Computed values

Formula  Case  Method  Remark  Result
O in place of one Ni atom 1.7 Å below the ferromagnetic Ni(100) surface  O relaxes off the site  rev-vdW-DF2  this method missed its lab check on pure metals  energy of substituting oxygen from gaseous H₂O less H₂ for nickel, with the removed atom going to ferromagnetic solid nickel 0.54 eV; segregation energy ΔE_seg referenced to a like site 5.2 Å beneath the surface (negative values favour this site) -2.40 eV
gas-phase dissociative ionization e⁻ + SnMe2(NMe2) → SnMe2⁺ + NMe2 + 2 e⁻  -  B2GP-PLYP-D3(BJ)//ωB97X-D3(BJ)  not checked against measurements  thermodynamic threshold energy at 0 K 9.25 eV
InN  As(In), charge state +2  GGA-PBEsol  the host's gap nearly or wholly closes in this functional  radial force constant of the shortest As–N pair 9.9 eV/Å²; As–N stretching force constant for the 2nd to 4th nearest N atoms 9.2 eV/Å²
atomic H adsorbed on Ge(100)-(2×1), with one OH and one H on each dimer, and every OH on the same side of the row  coverage 0.78 per nm², reacted: OH2 (with OH from the surface, unbound)  ωB97M-V//r²SCAN+rVV10  not checked against measurements; other products may be lower  reactive adsorption energy relative to the gas-phase molecule (negative = exothermic) -1.88 eV
pristine TiN (100) facet  O atom (bonded to C; one of 2 alike) of intact adsorbed CoCp(CO)2, coverage 0.86 × 10¹⁴ cm⁻²  r²SCAN ΔSCF on r²SCAN+rVV10 geometries  its lab check passed, but had no case like this; partly dissociated, with a bond stretched by over 18%  O 1s core-level binding energy relative to EF (calibrated against one experimental peak) 532.25 eV
amorphous Si₃N₄ surface with 4.3 NH₂ nm⁻² and 4.3 NH nm⁻²  reaction C2H7ClNSi* + H* → C2H8ClNSi at a full inhibitor layer of dichlorodimethylsilane (bound by SiMe2Cl2 + H* → SiC2H6Cl* + HCl; 2.6 per nm²), slab cell with a surface area of 1.16 nm²  transition-state theory on rev-vdW-DF2//r²SCAN+rVV10  r2SCAN+rVV10 missed its lab check on layers' densities and losses; its edge-sharing tetrahedra may be unusually reactive; one patch of a glass that a learned potential made; the adsorbed product is no minimum; the loss may only thin the layer; the products lie above the transition state; the slab has a lower form  base-10 logarithm of the per-site net rate in s⁻¹ at 150 °C, assuming no competing reactions -17.4; base-10 logarithm of the per-site net rate in s⁻¹ at 250 °C, assuming no competing reactions -10.4; base-10 logarithm of the per-site net rate in s⁻¹ at 350 °C, assuming no competing reactions -5.7; base-10 logarithm of the per-site net rate in s⁻¹ at 450 °C, assuming no competing reactions -2.4
aqueous [MoO₂(OH)(H₂O)₃]⁺ ion  distorted octahedral singlet complex  ωB97M-V/SMD//B3LYP-D4 with no outer waters  -  IAO net charge q(Mo) 1.90 e; average intrinsic atomic orbital (IAO) charge per coordinated water molecule 0.18 e; average net charge per oxo ligand from IAO population analysis -0.55 e; hydroxide ligand IAO charge -0.33 e; intrinsic atomic orbital (IAO) charge of the most positive hydrogen 0.454 e
reaction Sc(MeCp)3(g) + 3 AlH3(N(CH3)3)(g) → Al3Sc(s) + 3 cyclo[C(CH2)CHCHCHCH](g) + 3 N(CH3)3(g) + 6 H2(g)  -  RPBE//rev-vdW-DF2  this method missed its lab check, putting depositions too far uphill  electronic contribution to the reaction energy 3.70 eV; reaction free energy at 200 °C with each gas at 1 bar -1.89 eV; reaction free energy at 300 °C with each gas at 1 bar -2.91 eV; reaction free energy at 400 °C with each gas at 1 bar -3.94 eV